Crystal; Space group; Case; Theory; Remark; Result
tetragonal Fe₂B; I4/mcm, no. 140; Sb incorporated on the Fe sublattice (Sb_Fe), on 1 of 16 sublattice sites; r2SCAN+rVV10; -; "near-Fermi-level density of states (DOS, window half-width ≈ 0.4 eV) 0.498 states/eV per atom; near-EF spin polarization -42.87 %; total spin moment ms of the cell 32.78 μB; largest atomic spin magnetic moment 2.559 μB"
TaSn₃S₆Se₂; -; neutral S vacancy (V_S) (site 3 of 6) in a sheet, 36 atoms per supercell; r²SCAN; -; "vertical distance between the top and bottom atoms 3.509 Å; mean radial displacement of the defect's first coordination shell (positive outward) 0.704 Å; greatest distance moved by any host atom 0.763 Å"
orthorhombic MgSe₂; Pnnm, no. 58; neutral interstitial Mg (Mgᵢ), 24-atom host supercell, Se-rich regime; HSE; doubtful: it includes the strain energy of another functional's geometry; formation enthalpy 2.41 eV
monoclinic MgTi₅Ni₆; C2/m, no. 12; neutral Ti vacancy (V_Ti) (site 2 of 3), 24 atoms per supercell; HSE; -; near-Fermi-level density of states (DOS, window half-width ≈ 0.4 eV) 0.612 states/eV per atom
trigonal Mg₂Al₂Se₃Te₂; P3̄m1, no. 164; -; HSE06+D3(BJ); -; "calculated largest spacing between adjacent energy levels near the Fermi level 2.623 eV; calculated HOMO-LUMO gap 2.623 eV"
GaBNP; Pmc21; Al substituting for B, 1 in 8; TM; doubtful: the cell isn't fully relaxed; "calculated largest spacing between adjacent energy levels near the Fermi level 0.653 eV; calculated HOMO-LUMO gap 0.653 eV"
tetragonal FePd₂Au(110) surface; P4/mmm, no. 123; slab thickness = 7.8 Å; PBEsol+DMFT; -; calculated E_gap 0.00 eV
Ti₂ZrMoTe₈; -; two-dimensional crystal; GGA-PBEsol; -; "near-Fermi-level density of states (DOS, window half-width ≈ 0.4 eV) 0.597 states/eV per atom; near-EF spin polarization -2.69 %; largest atomic spin magnetic moment 0.610 μB"
orthorhombic KSnH; Ama2, no. 40; -; PET-OMat-S+D3(BJ) (machine-learned potential); -; formation energy -0.23 eV/atom
rhombohedral BaZrP₂; R3̄m, no. 166; neutral Ba vacancy (V_Ba), 28 atoms per supercell; r2SCAN+SOC; -; near-Fermi-level density of states (DOS, window half-width ≈ 0.4 eV) 0.335 states/eV per atom
rhombohedral BaSrPdGa; R3m, no. 160; -; GGA-PBEsol; -; cell volume per atom 34.9 A^3/atom
rhombohedral Fe₂CoNi(112̄0) surface; R3m, no. 160; slab thickness = 7.4 Å; r2SCAN+rVV10; -; largest atomic spin magnetic moment 3.206 μB
hexagonal Sc₃Au₂CuZn₃(101̄0) surface; P6̄2m, no. 189; slab thickness = 12.2 Å; vdW-DF; doubtful: it includes the strain energy of another functional's geometry; E_surf 1.57 J/m2
MgPd4Sn2; R-3m; (0001) surface, 21.7 Å film; LDA; doubtful: it includes the strain energy of another functional's geometry; E_surf 0.84 J/m2
cubic MgLaAgIn(110) surface; F4̄3m, no. 216; slab thickness = 12.9 Å; GGA-PBEsol; -; E_surf 0.90 J/m2
cubic TiCrIrZn; F4̄3m, no. 216; -; HSE; doubtful: it includes the strain energy of another functional's geometry; formation energy -0.57 eV/atom
orthorhombic Zr₂Pt₃Si₄; Cmce, no. 64; -; r²SCAN; -; near-Fermi-level density of states (DOS, window half-width ≈ 0.4 eV) 0.322 states/eV per atom
tetragonal Sc₄ZrRh₅(110) surface; P4/mmm, no. 123; slab thickness = 9.0 Å; HSE; doubtful: it includes the strain energy of another functional's geometry; E_surf 1.70 J/m2
Ta4CuGa; P4/mcc; Ti substituting for Ta, 1 in 16; GGA-PBEsol; -; substitutional energy -0.16 eV
triclinic Ca₁₀LiIn; P1̄, no. 2; -; r2SCAN+SOC; doubtful: it includes the strain energy of another functional's geometry; formation energy -0.09 eV/atom
SrScP; P4/nmm; B substituting for P, 1 in 8; GGA-PBEsol; -; near-Fermi-level density of states (DOS, window half-width ≈ 0.4 eV) 0.834 states/eV per atom
monoclinic ZrGeO₄(010) surface; P2₁/c, no. 14; slab thickness = 9.3 Å; r²SCAN; -; E_surf 1.17 J/m2
Cd4MgHgZn2Te8; Imm2; -; PET-OMAD-S+D3(BJ) (machine-learned potential); -; "polycrystalline transverse sound velocity 1.547 km/s; θD from the mean sound velocity 164.4 K"
tetragonal CaRuNiGa₂(100) surface; I4̄m2, no. 119; slab thickness = 4.1 Å; PBEsol+DMFT; -; "largest long-lived d-shell local moment in the paramagnetic state 0.166 μB; max. instantaneous d moment 1.442 μB"